First-principles data

According to r2SCAN+D3(BJ), a neutral Se vacancy (site 1 of 2) in Hf2SSe2Te (space group Pm, No. 6) (24-atom supercell, referenced to the pure elements) has an energy of formation of 3.8 eV.

According to PET-OMat-S (machine-learned potential), a neutral Nb vacancy (site 3 of 3) in TaNb3N4 (space group Pmm2, No. 25) (32-atom supercell, referenced to the pure elements) has an energy of formation of 1.3 eV.

According to SevenNet-0 (machine-learned potential), a neutral O vacancy (site 4 of 4) in HfZrO4 (hafnium zirconate) (space group Pc, No. 7) (24-atom supercell, referenced to the pure elements) has an energy of formation of 6.6 eV.

At the PBEsol level, a neutral vanadium vacancy in VZn3 (space group Pm-3m, No. 221) (V-rich limit, 32-atom supercell) shows an energy of formation of 1.5 eV.

At the PET-OMat-S+D3(BJ) (machine-learned potential) level, a neutral Se vacancy (site 3 of 4) in Cd4ZnSe4Te (space group Cm, No. 8) (30-atom supercell, referenced to the pure elements) shows an energy of formation of 2.6 eV.

According to SevenNet-0 (machine-learned potential), a neutral O interstitial in Zr2N (space group P42/mnm) (24-atom cell, Zr-rich) has an energy of formation of -4.6 eV.

At the SevenNet-l3i5 (machine-learned potential) level, neutral interstitial H in rutile-type iridium(IV) oxide (+0.75% biaxial (001) strain, 24-atom supercell, O-rich conditions) shows an energy of formation of -0.1 eV.

At the PBEsol level, a neutral Mg vacancy (site 1 of 2) in Mg4ZnO5 (space group R-3m, No. 166) (40-atom supercell, referenced to the pure elements) shows an energy of formation of 7.9 eV.

According to PBEsol, a neutral O vacancy (site 1 of 2) in PdCu2O4 (space group C2/c, No. 15) (28-atom supercell, referenced to the pure elements) has an energy of formation of 1.9 eV.

According to PET-OMAD-S (machine-learned potential), a neutral Hf vacancy in Hf2S (dihafnium sulfide) (space group P63/mmc, No. 194) (S-rich limit, 24-atom supercell) has an energy of formation of 1.1 eV.

According to PBE, a neutral As-on-Fe antisite defect in SrFe2As2 (strontium iron arsenide) (space group I4/mmm, No. 139) (25-atom supercell, referenced to the pure elements) (remark: doubtful) has an energy of formation of 2.2 eV.

According to MACE-MPA-0+D3(BJ) (machine-learned potential), a neutral Mo vacancy in 2H-molybdenum(IV) selenide (space group P63/mmc, No. 194) (Mo-rich limit, 24-atom supercell) has an energy of formation of 3.9 eV.

At the r2SCAN level, a neutral native Ge interstitial in beta-trigermanium tetranitride (N-rich limit, 42-atom supercell) (remark: doubtful) shows an energy of formation of 5.6 eV.

At the PBE level, a neutral Te-on-Ge antisite in a sheet of GaGeTe (24-atom cell, from the pure elements) shows an energy of formation of 1.3 eV.

At the PBE level, a neutral Si vacancy in CoNi3Si8 (space group Pm-3m, No. 221) (24-atom supercell, referenced to the pure elements) shows an energy of formation of 1.4 eV.

According to WC, neutral interstitial H in hexagonal close-packed aluminium (36-atom supercell, referenced to the pure elements) (remark: doubtful: it includes the strain energy of another functional's geometry) has an energy of formation of 0.6 eV.